DFT results

Compound & Symmetry & Case & Theory & Remark & Workfunction [eV] \\
\hline
Au2Cu8Ge & C2/m & (110) surface, 9.6 Å film & r2SCAN+SOC & - & 4.60 \\
Sn$_{4}$Bi$_{2}$P & R$\bar{3}$m, No. 166 & (10$\bar{1}$1) facet, 11.0 Å thick film & vdW-DF-cx & - & 4.03 \\
HfTe & P4/nmm & sheet, 1 layer & r2SCAN+D3(BJ) & - & 3.36 \\
Ag$_{8}$Al$_{3}$ & C2/m, No. 12 & (100) facet, 8.8 Å thick film & rev-vdW-DF2 & - & 4.47 \\
YFe$_{6}$Si$_{6}$ & P6/mmm, No. 191 & (10$\bar{1}$1) facet, 11.1 Å thick film & r2SCAN meta-GGA & - & 4.67 \\
Mg$_{4}$PtPdGe$_{2}$ & - & thin (11$\bar{2}$0)-oriented layer, thickness ~9 Å, Zn replacing the outermost Mg atoms & HSE06 hybrid DFT & doubtful: this k-mesh is coarse for a metal & 4.57 \\
TiMnAl$_{2}$ & P4/mmm, No. 123 & (110) facet, 7.8 Å thick film & DFT (PBEsol) & doubtful & 4.33 \\
BaMgAg & P4/nmm, No. 129 & (100) facet, 4.7 Å thick film & r2SCAN meta-GGA & - & 2.19 \\
BaY$_{3}$Ru & - & thin (001)-oriented layer, ~13 Å thick, indexed on the ordered crystal's axes, outermost Ba replaced by La & vdW-DF-cx & doubtful & 2.16 \\
LaPd$_{7}$As$_{2}$ & I4/mmm, No. 139 & (100) facet, 4.1 Å thick film & HSE06 hybrid DFT & - & 3.90 \\
Mn2IrN & P-6m2 & (11-20) surface, 6.6 Å film & r2SCAN meta-GGA & doubtful: the cells may be in different spin or electronic states, so their differences needn't come from the stated change & 4.19 \\
MgRuNiGa & F$\bar{4}$3m, No. 216 & (110) facet, 4.2 Å thick film & r2SCAN meta-GGA & - & 3.82 \\
CuI & - & point defect I$_{\mathrm{Cu}}^{×}$ in a sheet, 36-atom supercell & r2SCAN+D3(BJ)-ATM & doubtful: a label or description may not fit the structure that was computed & 5.07 \\
Rh5NiIn6 & P2/m & (001) surface, 6.8 Å film & HSEsol & doubtful: the k-mesh, or the interpolation on it, may be too coarse & 4.77 \\
ordered GaAs$_{0.5}$Sb$_{0.5}$ & P2$_{1}$, No. 4 & (001) facet, 10.9 Å thick film & v2-sregTM & - & 3.93 \\
MgScZr$_{2}$ & P4mm, No. 99 & (110) facet, 11.1 Å thick film & HSE06 hybrid DFT & - & 3.44 \\
Ba$_{3}$Pd$_{7}$In$_{2}$ & - & thin (100)-oriented layer, ~14 Å thick, indexed on the ordered crystal's axes, outermost In replaced by Al & DFT (PBEsol) & doubtful: a label or description may not fit the structure that was computed & 3.43 \\
TiV$_{2}$Cr & P4/mmm, No. 123 & (110) facet, 4.1 Å thick film & DFT-LDA & - & 4.62 \\
Rh$_{5}$Ge$_{3}$ & Pbam, No. 55 & (100) facet, 8.1 Å thick film & r2SCAN+D3(BJ)-ATM & - & 4.52 \\
La$_{2}$In & Pnma, No. 62 & (001) facet, 14.6 Å thick film & BLYP & - & 2.28 \\
Zr$_{4}$C$_{3}$P & R$\bar{3}$m, No. 166 & (11$\bar{2}$0) facet, 5.1 Å thick film & HSE06 hybrid DFT & - & 3.71 \\
Ba2IrPdIn4 & Amm2 & (010) surface, 9.0 Å film & r2SCAN+D3(BJ)-ATM & - & 3.27 \\
CaRhBi & Pnma & (100) surface, 7.3 Å film & HSEsol & doubtful: this k-mesh is coarse for a metal & 3.96 \\
RuPt$_{2}$Al$_{4}$ & R$\bar{3}$m, No. 166 & (10$\bar{1}$1) facet, 10.8 Å thick film & MS-PBEl & - & 4.35 \\